hybrid DFT (HSE06) run on α-Al2O3 (space group No. 167), H interstitial paired with substitutional F on the O site, charge +1, spin 1/2, about C1 symmetry, nucleus: H with 2 Al at 1.93 to 2.02 Å, 5 O at 1.99 to 2.06 Å and 1 F at 2.01 Å, part of the defect and with the most spin (remark: this charge is never the stable one) finished: isotropic ¹H HFCC a_iso = 1401 MHz, electron–nuclear dipolar coupling A_dip of ¹H (A∥ = A_iso + 2A_dip) = 8.13 MHz, spin density integrated over the atom's Voronoi cell = 0.663 electrons, atomic s spin population ρs (PAW sphere) = 0.365 electrons, l = 1 component of the spin population in the atom's PAW sphere = 0.001 electrons
hybrid DFT (HSE06) run on monoclinic HfO2, N interstitial paired with the H interstitial, charge +1, spin 1/2, about C1 symmetry, nucleus: H with 1 N at 1.05 Å and 1 Hf at 2.48 Å, part of the defect, 1.05 Å from the atom with the most spin (remark: this charge is never the stable one) finished: isotropic ¹H HFCC a_iso = -45.4 MHz, electron–nuclear dipolar coupling A_dip of ¹H (A∥ = A_iso + 2A_dip) = 24.3 MHz, spin density integrated over the atom's Voronoi cell = 0.037 electrons, atomic s spin population ρs (PAW sphere) = -0.011 electrons, l = 1 component of the spin population in the atom's PAW sphere = 0.006 electrons